DFT results

## amorphous InGaZnO4 with 6.9 OH per nm², surface O atom (bonded to H and In, and to Al of the adsorbate; 0.4 Å above the adsorbate-free surface's top heavy atom) beside the adsorbed product of the step O-AlMeCl* + H2O → O-AlCl(OH)* + CH4 (earlier: AlMe2Cl monomer binds at O-H and loses Me as CH4), coverage 0.86 per nm²
r2SCAN+rVV10 results
remark: one small patch, and a learned potential made the glass; the surface is metastable, as it has a lower form; the product may have lower forms
O–H bond length: 0.96 Å
O–In bond length: 2.19 Å
O(surface)-Al(adsorbate) bond distance: 1.82 Å

## Mo (110), bare, reaction MoCp2H2 → MoH(C5H5)2* + H* (MoCp2H2 = bis(cyclopentadienyl)dihydridomolybdenum), A = 1.12 nm² per cell
optB88-vdW//r2SCAN+rVV10 results
remark: r2SCAN+rVV10 missed its lab check on barriers; a lower path may exist; the adsorbed molecule has a nearly broken bond; the saddle may be that of another motion
E<sub>a</sub> from the adsorbed state: 0.29 eV

## 7 at.% F-doped silica glass (SiOF) modeled as Si<sub>36</sub>F<sub>8</sub>O<sub>68</sub>, one H2 molecule, at one supercell's bottleneck, ringed by 7 Si and 7 O atoms and centred 2.06 Å from the nearest atom of the empty host, with a closest H–O contact of 2.37 Å
PBE0-D3(BJ) on r2SCAN+rVV10 geometries results
remark: not checked against measurements; the glass is a bond-switching model
permeation barrier (highest point on the lowest-barrier path through the glass, relative to the free gas): 0.23 eV
diffusion barrier (highest point on the lowest-barrier path through the glass, relative to the lowest-energy site): 0.37 eV

## the reaction Ti(CH3)2Cp2(g) + Si2H6(g) → TiSi2(s) + 2 CpH(g) + C2H4(g) + 3 H2(g)
ωB97M(2) with measured sublimation enthalpies and rev-vdW-DF2's formation energy of the solid results
remark: the same calculation in ωB97M-V missed its lab check
ΔH(298 K) of reaction: 0.55 eV

## Ru (0001), bare, reaction HfCp(NMe2)3 → C11H22HfN3* + H* (by C-H scission; HfCp(NMe2)3 = (cyclopentadienyl)tris(dimethylamido)hafnium) at a full inhibitor layer of butanethiol (bound by BuSH → C4H9S* + ½ H2; 5.7 per nm²), less one molecule per cell,, A = 1.57 nm² per cell
r2SCAN+rVV10 results
remark: an unconfirmed saddle
TS bond length of the reacting C–H pair: 2.00 Å
TS bond length of the reacting H–Ru pair: 1.74 Å
TS bond length of the reacting C–Ru pair: 3.68 Å

## clean (001) surface of silicon with 2×1 periodicity, reaction GeH4(g) → GeH3* + H* (dissociative adsorption; GeH3 goes to the C atom and H to the Si atom) at the two atoms of one dimer (bare Si and bare C), A = 2.36 nm² per surface cell
RPBE//r2SCAN+rVV10 results
remark: r2SCAN+rVV10 missed its lab check on barriers
activation barrier from the adsorbed state: 0.35 eV
transition-state energy relative to the separated reactants: 0.40 eV
reverse barrier: 1.75 eV
E<sub>a</sub>,overall (largest energy increase from any state to a later one): 0.40 eV

## amorphous-phase Si<sub>3</sub>N<sub>4</sub>, one Kr atom, passing through the bottleneck of one cell (ring of 5 Si and 5 N), centred 1.04 Å from the nearest atom of the undeformed glass, tightest contact Kr to Si at 2.20 Å
transition-state theory on r2SCAN+rVV10 results
remark: not checked against measurements; a learned potential made the glass; bonds of the glass change; uncertain by an order of magnitude or more; a real film may be far more permeable
cell-specific log10 permeability (mol/(m s Pa), dilute gas, T = 25 °C): -167.6
cell-specific log10 permeability (mol/(m s Pa), dilute gas, T = 200 °C): -111.1
cell-specific log10 permeability (mol/(m s Pa), dilute gas, T = 400 °C): -82.5
cell-specific log10 permeability (mol/(m s Pa), dilute gas, T = 900 °C): -53.7

## gaseous Fe(O2CH), name: (formato)iron
PBE0-D3(BJ)//ωB97X-D3(BJ) results
remark: not checked against measurements; a ground state's spin is unsure
IE_v: 7.66 eV
adiabatic ionisation potential (AIP): 7.43 eV
E(neutral) − E(anion) with both at the neutral equilibrium geometry: 0.84 eV
EA_adiab: 0.96 eV

## dissociation of WO<sub>2</sub>Cl into WO<sub>2</sub> and Cl in the gas phase
ωB97M-V//ωB97X-D3(BJ) results
remark: not checked against measurements; spin-contaminated
bond dissociation energy D_0: 4.85 eV

## GaN, pair made of a vacancy on the gallium sublattice and boron substituting for gallium (V<sub>Ga</sub>–B<sub>Ga</sub>), charge -1, spin 1, about C1 symmetry, nucleus: B with 4 N at 1.60 to 1.66 Å, part of the defect, 1.6 Å from the atom with the most spin
HSE06 results
remark: in a test radical the isotropic part was over 25% off the all-electron value
isotropic ¹¹B hyperfine coupling constant: -11.5 MHz
¹¹B anisotropic hyperfine constant b (A∥ = a + 2b): 1.41 MHz

## the reaction WCl5* + B* → WCl4* + BCl* on W(110)
harmonic transition-state theory on RPBE//rev-vdW-DF2 results
remark: the barrier may be far too high, as the path may not begin at the reactant's lowest pose; only an estimate, as no saddle converged
log10 of the forward reaction rate per site in s⁻¹ at unit coverages and 200 °C: 5.6
log10 of the forward reaction rate per site in s⁻¹ at unit coverages and 300 °C: 6.7
log10 of the forward reaction rate per site in s⁻¹ at unit coverages and 400 °C: 7.5
common logarithm of the rate constant of the back reaction in s⁻¹ per site, at 300 °C and unit coverages: 2.1

## neutral C atom interacting with a neutral K atom in vacuum, lowest-energy state found, with respect to the isolated atoms
scalar-relativistic r2SCAN results
remark: not checked against measurements
interaction energy at a separation of 1.4 Å: 4.628 eV
interaction energy at a separation of 1.5 Å: 3.100 eV
interaction energy at a separation of 1.6 Å: 2.013 eV
interaction energy at a separation of 1.8 Å: 0.160 eV
interaction energy at a separation of 2 Å: -1.326 eV
interaction energy at a separation of 2.2 Å: -2.078 eV

## electron-impact dissociative attachment of MoO<sub>2</sub>HCl gas forming MoO<sub>2</sub>Cl and H⁻
CCSD(T)//ωB97X-D3(BJ) results
remark: not checked against measurements; some of this molecule's thresholds have a large triples correction
thermochemical threshold E<sub>th</sub>(0 K): 2.26 eV

## layered hexagonal (held flat) Al0.67Sc0.33N with B on 16.7% of the cation sites, clamped to the wurtzite phase's (0001) plane at 0% biaxial strain, one quasi-random Al24Sc16B8N48 cell
r2SCAN+rVV10 results
mean q<sub>B</sub>(Al): 2.50 e
mean q<sub>B</sub>(Sc): 1.88 e
mean q<sub>B</sub>(B): 2.25 e
mean q<sub>B</sub>(N): -2.25 e

## Al<sub>2</sub>Pt (Fm-3m), N trapped at a vacancy of Pt, N coordination: 4 Al, incl. E<sub>f</sub>(V_Pt) vs. elemental Pt, N source: N<sub>2</sub> gas
PBEsol on rescaled r2SCAN geometries results
remark: not checked against measurements
E<sub>sol</sub> (no ZPE): 2.19 eV
ZPE-corrected solution energy (ZPE from r2SCAN): 2.19 eV

## clean Si-Co-Si trilayer-terminated CoSi<sub>2</sub>(111), N atom (bonded to 2 C and Si, and to Si of the surface; one of 2 alike) of intact adsorbed SiH2(NEt2)2, adsorbed at an areal density of 0.91/nm²
RPBE ΔSCF on r2SCAN+rVV10 geometries results
remark: not checked against measurements; partly dissociated, with a bond stretched by over 18%; at best metastable, as a reacted form is lower
core-level N 1s binding-energy shift (relative to N bonded to 2 C and Si in gaseous SiH2(NEt2)2, after adding the adsorbate-free surface's work function): 0.04 eV